Computed values

We ran ωB97M-V//ωB97X-D3(BJ) on the gas-phase dissociation Mo(NtBu)2(NMe2)⁺ → Mo(NtBu)(NMe2)⁺ + NtBu (remark: not checked against measurements; a ground state's spin is unsure) and found that its D(0 K) is 4.54 eV. We ran RPBE//rev-vdW-DF2 on decomposition of adsorbed CHCHC to adsorbed CHC and adsorbed CH on Rh(111) with 4.0 preadsorbed N atoms per nm² (slab cell with a surface area of 1.01 nm²) and found that its activation energy from the adsorbed reactant is 1.25 eV, its reverse activation barrier from the separately adsorbed products is 0.97 eV and its ΔΔE_TS (covered − clean, each vs. gas phase) is 0.41 eV. When diffusion of the pair of substitutional As and a vacancy on Si sites along the Σ5 (310)[001] symmetric tilt grain boundary in diamond-cubic Si (with charge 0) is calculated with r²SCAN (remark: not checked against measurements), the migration barrier E_m, [001] direction is 2.31 eV, the migration barrier E_m, [1-30] direction is 2.31 eV, the lowest activation energy for migration along the boundary minus that in the bulk is 1.17 eV and the migration barrier in the easiest direction minus the bulk's, plus the segregation energy is 0.10 eV. When Ru(10-15) with adsorbed SiN is calculated with rev-vdW-DF2, the closest N(ads)–Ru(surf) contact is 1.99 Å, the closest Si(ads)–Ru(surf) contact is 2.37 Å and the N–Si bond length in the adsorbate is 1.75 Å.